Simulation summary

C6F6 (P21/c, no. 14) by HSE06+D3(BJ) => effective mass of electrons 0.66 m₀